Relaxed structures from a DFT study of the reaction O-Hf(NEtMe)3* + AcOH → O-Hf(NEtMe)2(OAc)* + HNEtMe (co-reactant's ligand exchange; following O-H* + Hf(NEtMe)4 → O-Hf(NEtMe)3* + HNEtMe; the grafted Hf is bonded to one O and one OH of the surface) on α-cristobalite SiO2(101) with 4.9 single silanols per nm²

They can include metastable forms and reference structures, such as a clean host or a free molecule. Learned potentials proposed many of the starting structures, and made any amorphous part.

A slab (C11H43HfN3O66Si32), relaxed in r2SCAN+rVV10 with the first 40 atoms held:
156
Lattice="12.8567 0 0 -2.0524 12.6918 0 0 0 30" pbc="T T F"
H 7.08 2.814 6
H 3.353 5.987 6
H -0.375 9.16 6
H 8.755 12.333 6
H 1.73 0.184 6.474
H 10.859 3.357 6.474
H 7.132 6.53 6.474
H 3.405 9.703 6.474
O 5.86 1.102 7.332
O 2.133 4.275 7.332
O 11.262 7.448 7.332
O 7.535 10.621 7.332
Si 6.589 2.542 7.355
Si 2.862 5.715 7.355
Si -0.866 8.888 7.355
Si 8.264 12.061 7.355
Si 2.254 0.295 7.843
O 9.267 0.518 7.774
Si 11.383 3.467 7.843
O 5.539 3.691 7.774
Si 7.656 6.64 7.843
O 1.812 6.864 7.774
Si 3.929 9.813 7.843
O 10.941 10.037 7.774
O 0 2.816 7.898
O 9.129 5.989 7.898
O 5.402 9.162 7.898
O 1.675 12.335 7.898
Si 5.232 0.017 8.345
O 2.383 1.84 8.29
Si 1.505 3.19 8.345
O 11.512 5.013 8.29
Si 10.634 6.363 8.345
O 7.785 8.186 8.29
Si 6.907 9.536 8.345
O 4.058 11.358 8.29
O 7.806 2.577 8.414
O 4.078 5.75 8.414
O 0.351 8.923 8.414
O 9.481 12.096 8.414
Si 9.106 1.721 8.856
O 10.408 2.674 8.865
Si 5.378 4.893 8.851
O 6.681 5.849 8.862
Si 1.647 8.062 8.85
O 2.953 9.016 8.864
Si 10.784 11.238 8.852
O -0.776 12.198 8.863
O 5.22 0.693 9.806
O 1.524 3.82 9.828
O 10.691 7.002 9.819
O 6.897 10.158 9.844
O 5.197 4.321 10.349
O 1.429 7.458 10.33
O 8.928 1.164 10.369
O 10.61 10.661 10.352
O 9.234 5.298 11.193
Si 10.01 6.719 11.242
O 1.764 11.687 11.21
Si 4.556 0.432 11.252
O 0.083 2.149 11.259
Si 0.866 3.57 11.274
O 5.473 8.515 11.323
Si 6.279 9.912 11.315
O 3.544 1.623 11.649
O -0.162 4.774 11.606
O 8.963 7.909 11.551
O 5.288 11.12 11.729
Si 9.408 1.365 11.905
Si 5.668 4.537 11.883
Si 1.935 7.669 11.854
Si -1.74 10.849 11.881
O 7.145 3.921 12.124
O 3.393 7.007 12.051
O -0.269 10.253 12.121
O 10.872 0.744 12.163
O 2.086 9.234 12.196
O 5.771 0.479 12.322
O 9.52 2.925 12.312
O 5.793 6.096 12.275
O -1.669 12.411 12.285
Si 12.428 1.107 12.395
O 2.013 3.599 12.408
Si 8.686 4.305 12.358
O 11.143 6.753 12.392
Si 4.906 7.443 12.409
O 7.478 9.889 12.408
Si 1.292 10.637 12.372
Si -0.38 5.904 12.747
Si 8.81 9.025 12.706
Si 3.345 2.759 12.803
O 4.625 3.752 12.828
O 0.882 6.909 12.827
O 10.063 10.03 12.807
Si 5.003 12.32 12.772
O 8.359 0.585 12.865
O 8.896 5.065 13.795
O 1.631 11.288 13.782
O -0.214 1.778 13.867
O 4.946 8.036 13.907
H 9.8 5.036 14.14
H 8.604 7.266 14.096
O 8.634 8.234 14.137
H 0.687 1.741 14.221
H 6.153 1.821 14.23
O 3.037 2.129 14.247
O -0.729 5.194 14.173
H -0.328 4.336 14.346
H 5.646 8.605 14.256
O 4.574 11.766 14.252
H 5.207 11.129 14.697
H 2.689 8.868 14.804
H 1.848 0.028 14.893
H 3.75 1.764 14.871
H -1.151 10.414 15.119
H 10.458 11.667 15.119
O 6.349 10.154 15.197
C 6.066 1.979 15.303
H 5.858 3.047 15.443
Hf 2.48 11.822 15.511
H 8.002 12.607 15.529
H 8.388 9.128 15.556
C -1.555 11.261 15.681
H 7.045 1.774 15.76
C 2.31 8.647 15.804
C 7.297 10.649 15.807
N 5.005 1.155 15.879
H 2.188 7.565 15.866
H 1.323 9.105 15.923
C -0.486 12.328 15.875
O 8.375 9.96 16.099
C 7.359 12.075 16.237
H 6.373 12.529 16.226
H 1.138 0.483 16.44
N 0.721 11.851 16.536
H 10.914 10.889 16.629
H 3.994 3.581 16.736
H 4.243 8.632 16.752
N 3.468 10.584 16.786
C 3.276 9.147 16.865
H 2.728 2.378 16.991
H 7.821 12.157 17.22
C 4.723 1.599 17.259
C 3.7 2.724 17.346
H 5.668 1.919 17.723
H 5.317 10.593 17.816
C 4.325 11.072 17.841
H 4.476 12.154 17.761
H 4.362 0.756 17.855
H 2.897 8.881 17.866
C 0.49 11.481 17.915
H -0.206 10.638 18.019
H 3.59 3.064 18.378
H 1.428 11.186 18.388
H 0.068 12.321 18.492
H 3.903 10.872 18.839

A slab (C11H43HfN3O66Si32), relaxed in r2SCAN+rVV10 with the first 40 atoms held:
156
Lattice="12.8567 0 0 -2.0524 12.6918 0 0 0 30" pbc="T T F"
H 7.08 2.814 6
H 3.353 5.987 6
H -0.375 9.16 6
H 8.755 12.333 6
H 1.73 0.184 6.474
H 10.859 3.357 6.474
H 7.132 6.53 6.474
H 3.405 9.703 6.474
O 5.86 1.102 7.332
O 2.133 4.275 7.332
O 11.262 7.448 7.332
O 7.535 10.621 7.332
Si 6.589 2.542 7.355
Si 2.862 5.715 7.355
Si -0.866 8.888 7.355
Si 8.264 12.061 7.355
Si 2.254 0.295 7.843
O 9.267 0.518 7.774
Si 11.383 3.467 7.843
O 5.539 3.691 7.774
Si 7.656 6.64 7.843
O 1.812 6.864 7.774
Si 3.929 9.813 7.843
O 10.941 10.037 7.774
O 0 2.816 7.898
O 9.129 5.989 7.898
O 5.402 9.162 7.898
O 1.675 12.335 7.898
Si 5.232 0.017 8.345
O 2.383 1.84 8.29
Si 1.505 3.19 8.345
O 11.512 5.013 8.29
Si 10.634 6.363 8.345
O 7.785 8.186 8.29
Si 6.907 9.536 8.345
O 4.058 11.358 8.29
O 7.806 2.577 8.414
O 4.078 5.75 8.414
O 0.351 8.923 8.414
O 9.481 12.096 8.414
Si 1.654 8.064 8.846
Si 10.781 11.235 8.847
Si 9.109 1.722 8.855
O 10.409 2.677 8.865
Si 5.373 4.891 8.851
O 6.68 5.843 8.864
O 2.952 9.025 8.861
O -0.779 12.197 8.864
O 5.239 0.695 9.807
O 1.485 3.832 9.827
O 10.671 6.981 9.832
O 6.917 10.188 9.826
O 5.142 4.315 10.341
O 1.495 7.45 10.326
O 10.59 10.622 10.329
O 8.97 1.159 10.372
Si 4.559 0.449 11.246
O 5.535 8.482 11.244
O 1.716 11.734 11.191
O 0.074 2.209 11.326
Si 0.863 3.634 11.3
O 9.218 5.334 11.278
Si 10.019 6.741 11.284
Si 6.292 9.909 11.283
O 3.571 1.656 11.634
O 8.989 7.951 11.587
O -0.143 4.838 11.676
O 5.25 11.082 11.683
Si 1.99 7.725 11.843
Si -1.75 10.822 11.849
Si 9.414 1.37 11.916
Si 5.667 4.498 11.861
O 7.133 3.844 12.009
O 3.449 7.092 12.127
O 2.137 9.304 12.121
O -0.278 10.219 12.078
O 10.886 0.778 12.249
O 5.825 6.059 12.248
O -1.65 12.402 12.18
O 5.767 0.446 12.329
O 9.488 2.92 12.35
Si 1.268 10.652 12.326
Si 12.464 1.087 12.388
O 2.051 3.645 12.385
Si 8.639 4.302 12.386
O 11.166 6.786 12.418
Si 5.001 7.44 12.373
O 7.469 9.949 12.393
Si 8.782 9.066 12.74
Si 5.01 12.28 12.733
O 8.361 0.546 12.839
Si 3.348 2.773 12.801
Si -0.326 5.996 12.814
O 0.921 7.021 12.817
O 10.056 10.061 12.82
O 4.646 3.743 12.859
O 8.769 5.055 13.813
O 5.236 8.11 13.842
O 1.568 11.279 13.759
O -0.069 1.617 13.916
H 0.87 1.761 14.138
O 2.967 2.099 14.212
H 6.151 8.093 14.158
O 8.445 8.34 14.159
O 4.608 11.69 14.22
H 6.051 1.688 14.283
O -0.403 5.416 14.311
H 8.789 7.445 14.28
H 4.948 10.829 14.499
H 8.793 4.492 14.62
H 11.739 4.815 14.56
H 2.69 8.674 14.682
H 11.719 2.506 14.757
H 10.086 0.538 14.923
H 3.645 1.688 14.86
O 11.019 3.147 15.06
H -1.19 10.263 15.111
H -0.276 12.603 15.112
H 10.412 11.497 15.249
C 5.949 1.825 15.358
H 5.799 2.899 15.519
Hf 2.395 11.699 15.513
C 9.946 2.552 15.58
C 2.375 8.442 15.702
H 6.9 1.56 15.834
O 8.941 3.204 15.782
H 2.267 7.359 15.772
C -1.592 11.044 15.76
N 4.827 1.047 15.892
C 10.069 1.087 15.868
H 1.388 8.885 15.872
C -0.523 12.094 16.049
H 11.001 0.868 16.39
H 9.215 0.754 16.452
H 4.362 8.472 16.523
N 3.547 10.407 16.583
N 0.706 11.555 16.615
H 1.117 0.175 16.722
H 4.001 3.539 16.748
C 3.394 8.968 16.697
H 10.897 10.574 16.673
H 2.627 2.454 16.95
H 5.562 10.517 17.244
C 4.54 1.496 17.272
C 3.615 2.705 17.338
H 4.646 12.029 17.354
C 4.569 10.94 17.461
H 3.091 8.703 17.723
H 4.086 0.677 17.836
H 5.491 1.73 17.77
C 0.536 11.011 17.944
H -0.122 10.132 17.963
H 1.503 10.706 18.348
H 3.503 3.045 18.37
H 4.353 10.729 18.519
H 0.101 11.756 18.628

A slab (C11H43HfN3O66Si32), relaxed in r2SCAN+rVV10 with the first 40 atoms held:
156
Lattice="12.8567 0 0 -2.0524 12.6918 0 0 0 30" pbc="T T F"
H 7.08 2.814 6
H 3.353 5.987 6
H -0.375 9.16 6
H 8.755 12.333 6
H 1.73 0.184 6.474
H 10.859 3.357 6.474
H 7.132 6.53 6.474
H 3.405 9.703 6.474
O 5.86 1.102 7.332
O 2.133 4.275 7.332
O 11.262 7.448 7.332
O 7.535 10.621 7.332
Si 6.589 2.542 7.355
Si 2.862 5.715 7.355
Si -0.866 8.888 7.355
Si 8.264 12.061 7.355
Si 2.254 0.295 7.843
O 9.267 0.518 7.774
Si 11.383 3.467 7.843
O 5.539 3.691 7.774
Si 7.656 6.64 7.843
O 1.812 6.864 7.774
Si 3.929 9.813 7.843
O 10.941 10.037 7.774
O 0 2.816 7.898
O 9.129 5.989 7.898
O 5.402 9.162 7.898
O 1.675 12.335 7.898
Si 5.232 0.017 8.345
O 2.383 1.84 8.29
Si 1.505 3.19 8.345
O 11.512 5.013 8.29
Si 10.634 6.363 8.345
O 7.785 8.186 8.29
Si 6.907 9.536 8.345
O 4.058 11.358 8.29
O 7.806 2.577 8.414
O 4.078 5.75 8.414
O 0.351 8.923 8.414
O 9.481 12.096 8.414
Si 5.375 4.892 8.848
Si 1.653 8.065 8.846
Si 9.105 1.72 8.853
O 10.408 2.675 8.866
O 6.681 5.845 8.864
O 2.953 9.024 8.862
Si 10.781 11.236 8.851
O -0.778 12.196 8.863
O 5.237 0.693 9.808
O 1.502 3.817 9.835
O 10.668 6.975 9.837
O 6.926 10.189 9.824
O 5.155 4.316 10.339
O 1.493 7.455 10.33
O 10.601 10.635 10.339
O 8.92 1.149 10.356
O 5.562 8.465 11.235
O 1.74 11.712 11.192
Si 4.571 0.433 11.252
O 0.097 2.174 11.32
Si 0.884 3.592 11.308
O 9.24 5.308 11.288
Si 10.029 6.721 11.293
Si 6.306 9.898 11.279
O 9 7.922 11.624
O 3.583 1.635 11.66
O -0.118 4.806 11.679
O 5.251 11.056 11.682
Si 2.01 7.713 11.842
Si 9.422 1.323 11.887
Si 5.694 4.493 11.853
Si -1.734 10.828 11.862
O 7.158 3.831 11.998
O 10.889 0.694 12.102
O 3.472 7.076 12.101
O 2.146 9.284 12.15
O -0.262 10.212 12.082
O -1.629 12.397 12.227
O 5.783 0.43 12.331
O 9.528 2.874 12.324
O 5.856 6.051 12.252
Si 1.283 10.643 12.336
Si 12.433 1.069 12.387
O 2.063 3.613 12.409
Si 8.673 4.245 12.374
O 11.189 6.758 12.419
Si 5.021 7.427 12.363
O 7.483 9.94 12.387
Si 5.025 12.259 12.729
O 8.376 0.517 12.832
Si 3.378 2.763 12.817
O 4.67 3.743 12.847
Si -0.298 5.972 12.794
O 0.958 6.981 12.822
Si 8.795 9.065 12.751
O 10.077 10.044 12.823
O 8.792 4.94 13.838
O 5.233 8.103 13.834
O 1.589 11.281 13.763
O 12.581 1.635 13.904
H 6.15 1.747 14.223
H 0.619 1.793 14.233
H 6.145 8.094 14.159
O 8.441 8.367 14.183
O 4.622 11.663 14.214
O 3.06 2.127 14.258
O -0.422 5.383 14.302
H 8.817 7.494 14.344
H 9.23 4.426 14.533
H 4.958 10.797 14.48
H 11.584 4.968 14.561
H 2.589 8.657 14.734
H 3.764 1.742 14.873
H 1.81 0.005 15.037
H -1.142 10.36 15.108
H 10.445 11.582 15.218
C 6.104 1.86 15.304
H 5.947 2.929 15.496
O 10.675 3.807 15.509
Hf 2.441 11.75 15.494
H 0.099 4.174 15.584
H 7.085 1.587 15.719
C -1.55 11.154 15.737
C 2.26 8.486 15.762
N 5.022 1.06 15.877
H 2.096 7.414 15.879
H 1.3 8.99 15.908
C -0.493 12.223 15.991
C 11.482 3.123 16.128
H 11.423 1.037 16.249
O -0.084 3.419 16.189
H 1.139 0.329 16.628
H 4.249 8.449 16.575
N 3.531 10.42 16.586
N 0.737 11.717 16.59
C 3.306 8.995 16.738
H 10.948 10.703 16.665
H 4.053 3.467 16.813
C 11.121 1.885 16.87
H 10.049 1.846 17.037
H 2.783 2.268 17.057
H 5.564 10.401 17.192
C 4.78 1.472 17.274
H 4.766 11.979 17.276
C 3.763 2.598 17.407
C 4.612 10.905 17.421
H 5.738 1.778 17.72
H 11.67 1.821 17.809
H 2.995 8.771 17.773
H 4.433 0.617 17.863
H -0.14 10.437 18.044
C 0.564 11.274 17.955
H 3.67 2.914 18.449
H 1.52 10.941 18.365
H 4.41 10.741 18.491
H 0.185 12.088 18.595

A slab (C9H39HfN3O64Si32), relaxed in r2SCAN+rVV10 with the first 40 atoms held:
148
Lattice="12.8567 0 0 -2.0524 12.6918 0 0 0 30" pbc="T T F"
H 7.08 2.814 6
H 3.353 5.987 6
H -0.375 9.16 6
H 8.755 12.333 6
H 1.73 0.184 6.474
H 10.859 3.357 6.474
H 7.132 6.53 6.474
H 3.405 9.703 6.474
O 5.86 1.102 7.332
O 2.133 4.275 7.332
O 11.262 7.448 7.332
O 7.535 10.621 7.332
Si 6.589 2.542 7.355
Si 2.862 5.715 7.355
Si -0.866 8.888 7.355
Si 8.264 12.061 7.355
Si 2.254 0.295 7.843
O 9.267 0.518 7.774
Si 11.383 3.467 7.843
O 5.539 3.691 7.774
Si 7.656 6.64 7.843
O 1.812 6.864 7.774
Si 3.929 9.813 7.843
O 10.941 10.037 7.774
O 0 2.816 7.898
O 9.129 5.989 7.898
O 5.402 9.162 7.898
O 1.675 12.335 7.898
Si 5.232 0.017 8.345
O 2.383 1.84 8.29
Si 1.505 3.19 8.345
O 11.512 5.013 8.29
Si 10.634 6.363 8.345
O 7.785 8.186 8.29
Si 6.907 9.536 8.345
O 4.058 11.358 8.29
O 7.806 2.577 8.414
O 4.078 5.75 8.414
O 0.351 8.923 8.414
O 9.481 12.096 8.414
Si 9.107 1.72 8.852
O 10.407 2.676 8.864
Si 5.379 4.893 8.852
O 6.68 5.85 8.863
Si 1.651 8.063 8.851
O 2.952 9.021 8.863
Si 10.781 11.238 8.853
O -0.776 12.196 8.863
O 5.219 0.685 9.812
O 1.526 3.822 9.828
O 10.657 7.001 9.825
O 6.91 10.182 9.827
O 1.467 7.453 10.335
O 8.929 1.145 10.354
O 5.2 4.318 10.35
O 10.591 10.664 10.351
O 9.201 5.333 11.238
O 5.466 8.512 11.241
O 1.717 11.713 11.215
Si 4.542 0.441 11.255
O 0.073 2.161 11.255
Si 0.86 3.58 11.273
Si 9.985 6.751 11.264
Si 6.256 9.923 11.274
O 3.553 1.651 11.646
O -0.162 4.792 11.596
O 8.96 7.952 11.597
O 5.233 11.115 11.655
Si 9.408 1.356 11.888
Si 5.668 4.536 11.885
Si 1.936 7.694 11.866
Si 11.082 10.857 11.885
O 7.137 3.917 12.149
O 3.405 7.079 12.142
O -0.307 10.242 12.118
O 10.872 0.744 12.156
O 2.064 9.265 12.184
O 5.75 0.461 12.338
O 9.514 2.919 12.271
O 5.799 6.103 12.252
O -1.668 12.421 12.276
Si 12.425 1.115 12.393
O 2.002 3.607 12.413
Si 8.683 4.298 12.38
O 11.14 6.772 12.396
Si 4.949 7.468 12.377
O 7.424 9.945 12.393
Si 1.245 10.651 12.362
Si -0.385 5.918 12.741
Si 8.746 9.079 12.742
Si 5.003 12.3 12.724
O 8.345 0.571 12.828
Si 3.338 2.774 12.81
O 4.611 3.779 12.837
O 0.878 6.925 12.824
O 10.02 10.067 12.82
O 8.913 4.984 13.843
O 5.172 8.146 13.844
O 1.574 11.288 13.783
O -0.205 1.789 13.86
H 0.7 1.757 14.205
H 6.113 1.799 14.202
O 3.033 2.129 14.249
H 9.822 4.948 14.174
O -0.723 5.201 14.166
H 6.084 8.132 14.167
O 8.398 8.364 14.166
O 4.608 11.686 14.202
H -0.319 4.343 14.334
H 8.769 7.488 14.322
H 4.961 10.829 14.472
H 2.566 8.654 14.78
H 3.744 1.749 14.869
H -1.081 10.325 15.073
H -0.272 12.683 15.063
C 6.077 1.898 15.285
H 10.448 11.481 15.255
H 5.92 2.964 15.493
Hf 2.442 11.768 15.503
H 7.061 1.622 15.689
C -1.515 11.076 15.737
C 2.259 8.502 15.818
N 4.999 1.09 15.857
H 2.098 7.432 15.96
H 1.303 9.009 15.977
C -0.506 12.186 16.011
H 4.263 8.475 16.592
N 3.55 10.447 16.586
N 0.743 11.723 16.606
H 1.087 0.26 16.658
H 11.025 10.579 16.655
H 3.971 3.447 16.837
C 3.325 9.025 16.764
H 2.752 2.196 17.1
H 5.597 10.434 17.151
H 4.805 12.014 17.228
C 4.778 1.479 17.266
C 3.724 2.564 17.432
C 4.65 10.942 17.392
H 5.734 1.812 17.692
H 3.035 8.819 17.808
H 4.475 0.607 17.857
C 0.591 11.298 17.981
H -0.107 10.457 18.09
H 1.553 10.977 18.384
H 3.64 2.869 18.477
H 4.47 10.795 18.468
H 0.213 12.117 18.614

A slab (C8H34HfN2O66Si32), relaxed in r2SCAN+rVV10 with the first 40 atoms held:
143
Lattice="12.8567 0 0 -2.0524 12.6918 0 0 0 30" pbc="T T F"
H 7.08 2.814 6
H 3.353 5.987 6
H -0.375 9.16 6
H 8.755 12.333 6
H 1.73 0.184 6.474
H 10.859 3.357 6.474
H 7.132 6.53 6.474
H 3.405 9.703 6.474
O 5.86 1.102 7.332
O 2.133 4.275 7.332
O 11.262 7.448 7.332
O 7.535 10.621 7.332
Si 6.589 2.542 7.355
Si 2.862 5.715 7.355
Si -0.866 8.888 7.355
Si 8.264 12.061 7.355
Si 2.254 0.295 7.843
O 9.267 0.518 7.774
Si 11.383 3.467 7.843
O 5.539 3.691 7.774
Si 7.656 6.64 7.843
O 1.812 6.864 7.774
Si 3.929 9.813 7.843
O 10.941 10.037 7.774
O 0 2.816 7.898
O 9.129 5.989 7.898
O 5.402 9.162 7.898
O 1.675 12.335 7.898
Si 5.232 0.017 8.345
O 2.383 1.84 8.29
Si 1.505 3.19 8.345
O 11.512 5.013 8.29
Si 10.634 6.363 8.345
O 7.785 8.186 8.29
Si 6.907 9.536 8.345
O 4.058 11.358 8.29
O 7.806 2.577 8.414
O 4.078 5.75 8.414
O 0.351 8.923 8.414
O 9.481 12.096 8.414
Si 9.106 1.718 8.856
O 10.406 2.675 8.865
Si 5.38 4.893 8.85
O 6.681 5.85 8.862
Si 1.651 8.063 8.85
O 2.951 9.022 8.862
Si 10.78 11.238 8.854
O -0.776 12.195 8.862
O 5.215 0.669 9.823
O 1.511 3.834 9.821
O 10.654 7.003 9.825
O 6.934 10.203 9.812
O 1.475 7.449 10.334
O 10.586 10.661 10.35
O 8.924 1.143 10.36
O 5.207 4.321 10.351
O 5.456 8.542 11.183
Si 6.252 9.95 11.244
Si 4.549 0.463 11.281
O 0.055 2.189 11.268
Si 0.837 3.609 11.264
O 9.212 5.347 11.264
Si 9.987 6.77 11.27
O 1.686 11.756 11.274
O 3.58 1.702 11.646
O -0.181 4.824 11.585
O 8.961 7.974 11.595
O 5.23 11.15 11.595
Si 9.392 1.35 11.9
Si 5.677 4.569 11.88
Si 1.945 7.71 11.863
Si 11.072 10.868 11.884
O 3.419 7.11 12.146
O -0.323 10.243 12.126
O 10.863 0.75 12.169
O 7.137 3.944 12.165
O 5.818 6.143 12.214
O 2.059 9.284 12.159
O 9.497 2.915 12.277
Si 4.967 7.507 12.338
O -1.67 12.437 12.252
O 5.75 0.467 12.37
Si 12.416 1.125 12.395
O 1.995 3.662 12.386
Si 8.688 4.305 12.396
O 11.145 6.809 12.401
O 7.406 9.962 12.378
Si 1.225 10.656 12.386
Si -0.384 5.947 12.738
Si 8.731 9.105 12.735
Si 4.993 12.28 12.725
O 8.333 0.56 12.848
Si 3.334 2.842 12.781
O 4.606 3.843 12.842
O 0.891 6.939 12.825
O 10.002 10.095 12.828
O 5.235 8.217 13.783
O 1.534 11.221 13.841
O -0.201 1.782 13.868
O 8.925 4.97 13.867
H 6.151 8.188 14.097
H 0.707 1.754 14.202
O 2.991 2.227 14.233
H 9.842 4.957 14.178
O -0.725 5.23 14.162
O 8.36 8.391 14.154
H 4.945 10.61 14.25
O 4.64 11.525 14.151
H 8.769 7.54 14.347
H -0.29 4.393 14.354
H 3.734 1.821 14.725
H 3.091 7.838 15.129
H 1.674 8.874 15.137
H -1.068 10.544 15.162
H 2.025 0.103 15.328
O 5.011 0.888 15.346
H 10.582 11.795 15.495
Hf 2.525 11.415 15.556
H 7.304 2.343 15.81
C 2.501 8.513 15.766
C -1.41 11.267 15.905
N 3.323 9.658 16.156
C -0.288 12.245 16.238
C 5.874 0.879 16.301
H 5.075 8.507 16.393
H 1.271 6.922 16.546
C 6.617 2.125 16.632
H 5.925 2.964 16.699
H 11.113 10.717 16.787
N 0.917 11.601 16.756
C 1.905 7.726 16.928
C 4.513 9.305 16.899
O 4.019 12.48 16.893
H 1.408 0.303 16.962
H 5.162 10.176 17.002
H 2.683 7.271 17.543
H 7.179 2.009 17.553
H 1.297 8.371 17.563
H 4.285 8.949 17.912
C 0.784 11.154 18.127
H -0.006 10.402 18.252
H 1.72 10.709 18.469
H 0.547 11.994 18.795

A slab (C8H34HfN2O66Si32), relaxed in r2SCAN+rVV10 with the first 40 atoms held:
143
Lattice="12.8567 0 0 -2.0524 12.6918 0 0 0 30" pbc="T T F"
H 7.08 2.814 6
H 3.353 5.987 6
H -0.375 9.16 6
H 8.755 12.333 6
H 1.73 0.184 6.474
H 10.859 3.357 6.474
H 7.132 6.53 6.474
H 3.405 9.703 6.474
O 5.86 1.102 7.332
O 2.133 4.275 7.332
O 11.262 7.448 7.332
O 7.535 10.621 7.332
Si 6.589 2.542 7.355
Si 2.862 5.715 7.355
Si -0.866 8.888 7.355
Si 8.264 12.061 7.355
Si 2.254 0.295 7.843
O 9.267 0.518 7.774
Si 11.383 3.467 7.843
O 5.539 3.691 7.774
Si 7.656 6.64 7.843
O 1.812 6.864 7.774
Si 3.929 9.813 7.843
O 10.941 10.037 7.774
O 0 2.816 7.898
O 9.129 5.989 7.898
O 5.402 9.162 7.898
O 1.675 12.335 7.898
Si 5.232 0.017 8.345
O 2.383 1.84 8.29
Si 1.505 3.19 8.345
O 11.512 5.013 8.29
Si 10.634 6.363 8.345
O 7.785 8.186 8.29
Si 6.907 9.536 8.345
O 4.058 11.358 8.29
O 7.806 2.577 8.414
O 4.078 5.75 8.414
O 0.351 8.923 8.414
O 9.481 12.096 8.414
Si 1.651 8.063 8.848
Si 9.106 1.718 8.856
O 10.406 2.676 8.865
Si 5.379 4.893 8.851
O 6.68 5.85 8.862
O 2.951 9.022 8.863
Si 10.782 11.237 8.856
O -0.776 12.197 8.862
O 5.203 0.66 9.827
O 1.508 3.848 9.812
O 10.65 7.003 9.825
O 6.934 10.197 9.815
O 1.468 7.446 10.328
O 8.929 1.144 10.36
O 5.206 4.323 10.354
O 10.608 10.664 10.357
Si 0.828 3.619 11.25
O 5.446 8.549 11.196
Si 6.25 9.953 11.248
Si 4.55 0.469 11.293
O 0.067 2.189 11.252
O 9.19 5.363 11.265
Si 9.977 6.78 11.268
O 1.692 11.761 11.327
O -0.209 4.817 11.57
O 8.962 7.993 11.592
O 5.235 11.162 11.592
O 3.58 1.71 11.651
Si 9.4 1.362 11.897
Si 5.671 4.574 11.886
Si 1.936 7.699 11.857
Si 11.081 10.878 11.896
O 3.411 7.098 12.135
O 10.872 0.769 12.171
O 7.129 3.946 12.176
O 5.814 6.148 12.218
O 2.05 9.271 12.164
O -0.318 10.258 12.175
O 9.497 2.93 12.263
Si 4.953 7.506 12.342
O -1.665 12.449 12.256
O 5.766 0.487 12.365
Si 12.427 1.139 12.392
O 1.991 3.693 12.364
Si 8.68 4.314 12.396
O 11.133 6.809 12.402
O 7.4 9.966 12.386
Si 1.238 10.648 12.431
Si -0.4 5.936 12.729
Si 8.731 9.115 12.739
Si 5.005 12.296 12.719
O 8.346 0.572 12.849
Si 3.316 2.86 12.773
O 4.597 3.85 12.848
O 0.881 6.918 12.808
O 9.998 10.112 12.831
O 5.2 8.21 13.794
O -0.181 1.813 13.856
O 8.923 4.97 13.87
O 1.58 11.175 13.896
H 6.111 8.173 14.121
O 4.662 11.536 14.148
H 0.734 1.803 14.175
O 2.936 2.251 14.219
H 9.841 4.96 14.176
O -0.736 5.211 14.15
O 8.371 8.397 14.158
H 4.976 10.622 14.233
H -0.325 4.356 14.32
H 8.789 7.551 14.35
H 3.672 1.806 14.693
H 1.475 8.615 14.826
O 4.973 0.917 15.221
H -0.972 10.52 15.191
H 2.065 0.1 15.373
H 7.126 2.571 15.583
Hf 2.602 11.439 15.587
H 10.65 11.735 15.555
H 1.17 7.295 15.944
H 3.582 7.71 15.873
C 1.524 8.325 15.878
C -1.325 11.224 15.948
C 5.82 1.031 16.183
H 5.497 8.99 16.321
N 3.527 9.759 16.29
C -0.227 12.23 16.282
C 6.477 2.342 16.433
C 2.943 8.428 16.408
H 0.836 8.961 16.437
H 5.726 3.131 16.476
H 5.361 10.719 16.714
C 4.878 9.747 16.824
H -1.635 10.655 16.826
N 1 11.62 16.79
O 4.022 12.689 16.85
H 1.452 0.274 17.011
H 7.065 2.316 17.345
H 2.958 8.122 17.468
H 4.883 9.5 17.896
C 0.89 11.158 18.158
H 0.107 10.398 18.283
H 1.834 10.715 18.48
H 0.654 11.986 18.84
